First-principles data

Al1 Mo4 Ti5 [P4/mmm, no. 123]; PBEsol; formation enthalpy: -0.2 eV atom⁻¹
Bi1 I6 In2 Li1 [R3, no. 146]; HSE06; formation enthalpy: -0.7 eV atom⁻¹